DFT results

1. Zr₂Zn₃ in P4/mbm, neutral zinc antisite on the zirconium site (Zn_Zr), supercell size: 30 atoms: HISS density of states N(E) averaged over approximately E_F ± 0.4 eV 0.393 states/eV per atom
2. Sr2MgPd3Ge4 in P-4m2, neutral Ge vacancy (site 1 of 3), 30-atom cell: HSE06 density of states N(E) averaged over approximately E_F ± 0.4 eV 0.408 states/eV per atom
3. gamma TiAl, ruthenium substituting for titanium (Ru_Ti), Ru doping level: 12.5%: r2SCAN density of states N(E) averaged over approximately E_F ± 0.4 eV 0.777 states/eV per atom
4. Mg₂ScPd₃ in P4/mmm: r²SCAN+D3(BJ) density of states N(E) averaged over approximately E_F ± 0.4 eV 0.401 states/eV per atom